cubic Kr (Fm-3m) by MS1 (remark: doubtful: it includes the strain energy of another functional's geometry) -> energy relative to hcp 0.43 meV/atom